At the DFT-PBEsol level, Sb substituting for Te in YAsTe in Pnma (1 in 8) shows a calculated ε(lowest unoccupied) − ε(highest occupied) of 0.000 eV.
At the OFR2 level, SiGe in #146 shows a calculated ε(lowest unoccupied) − ε(highest occupied) of 0.000 eV.
According to DFT-PBEsol, a P atom occupying an As lattice site (site 3 of 3) in In8As7Sb in #146 (site fraction 1/14) (remark: doubtful: the k-points may have missed a band edge, or a crossing of bands) has a calculated ε(lowest unoccupied) − ε(highest occupied) of 0.038 eV.
According to DFT-PBEsol, a neutral B interstitial defect in ScRhZn4 in #216 (calculated in a cell of 24 atoms) has a calculated ε(lowest unoccupied) − ε(highest occupied) of 0.000 eV.
According to DSH, a neutral Y antisite on the In site (site 1 of 2) in KYIn2I6 in #146 (calculated in a cell of 30 atoms) has a calculated ε(lowest unoccupied) − ε(highest occupied) of 1.938 eV, a net spin magnetisation per cell of 2 μ_B and a max. atomic spin moment m_s of 0.479 μ_B.
At the optPBE-vdW level, a Sn atom occupying a Sb lattice site (site 3 of 4) in HgGa4Sb4Te in #160 (site fraction 1/16) shows a calculated ε(lowest unoccupied) − ε(highest occupied) of 0.000 eV.
According to DFT-HSE06, a Mo atom occupying a Ta lattice site in KGeTaS5 in #2 (site fraction 1/6) has a calculated ε(lowest unoccupied) − ε(highest occupied) of 1.113 eV, a net spin magnetisation per cell of 1 μ_B and a max. atomic spin moment m_s of 0.696 μ_B.
According to B3PW91, a Sn atom occupying a S lattice site (site 1 of 2) in 4H-ZnS (site fraction 1/16) has a calculated ε(lowest unoccupied) − ε(highest occupied) of 0.000 eV.